GGA-PBE predicts that the (11-20) surface of BaLu2Zr (P-6m2) (5.2 Å film) (remark: doubtful: it includes the strain energy of another functional's geometry) has a surface energy of 0.9 J/m².

GGA-PBE predicts that N substituting for O (next to 3 Cd and 1 Zn) in CdZnO2 (R3m) (1 in 14) has a net spin moment of the cell of 1.074 μB and a largest spin moment on one atom of 0.415 μB.

HSE06@PBE predicts that a (110)-oriented surface of zinc-blende CdSe (F-43m) (t_film = 8.6 Å) has an ionization potential of 6.3 eV. Measurements on CdSe (wurtzite, P63mc) find an ionisation energy of 6.62 eV ((110) face, photothreshold).

r²SCAN predicts that substitutional Sn (Sn_Sb) in rhombohedral Sb (R-3m) (substituted fraction x = 1/32) has a lattice constant a of 4.326 Å, a lattice constant c of 11.65 Å, a mean distance from the doped site to its 3 nearest neighbours of 2.940 Å and a change in volume per atom of -0.582 %.

GGA-PBE gives Cs substituting for Sr in Sr (Im-3m) (3.12% Cs) (remark: doubtful: the average over energy may be far from the value at the Fermi level itself, and can even change the other way) a density of states within about 0.4 eV of the Fermi level of 1.058 states/eV per atom.

PET-OMat-S (machine-learned potential) predicts that a (11-20)-oriented surface of PbSiGe2 (R3m) (t_film = 12.7 Å) has a surface energy of 0.5 J/m².

PBE+D3(BJ) predicts that a 2D sheet of 1T-HfSe2 (3-layer-thick film) has an ionization potential of 5.4 eV.

GGA-PBE predicts that Mg2SiGeO6 (Cm) (remark: doubtful) has a hole mass (harmonic mean over directions) of 2.540 m_e.

r²SCAN+rVV10 gives a neutral Bi-on-Cu antisite in BiCu (P63/mmc) (32-atom cell) a density of states within about 0.4 eV of the Fermi level of 0.420 states/eV per atom.

PET-OMat-S (machine-learned potential) predicts that NbW3 (Cmmm) has a bulk modulus of 262 GPa.

PBE+D3 gives a (110)-oriented surface of HP3-SiS2 (t_film = 11.4 Å) (remark: doubtful: it includes the strain energy of another functional's geometry) a surface energy of 0.7 J/m².

r²SCAN predicts that a neutral Al-on-Pt antisite in PtCuAl4 (I422) (24-atom cell) has a mean outward shift of the defect site's first shell of neighbours of 0.027 Å and a largest shift of a host atom of 0.110 Å.